With rev-vdW-DF2, we obtain for the CH3CH2CH2CH2* → CH3CH2CH2CH* + H* step on a η2-CuAl(001) slab with Al/Cu termination, Miller indices referred to axes b < c < a (remark: the barrier may be too low, as DFT didn't follow the whole path) a transition-state C–H bond length for the bond being broken of 1.92 Å, a ν‡ (magnitude of the imaginary frequency, fixed slab) of 563 cm⁻¹, a net Bader charge of the adsorbate at the transition state of -1.15 e and a ZPE correction to Ea,fwd of -0.15 eV.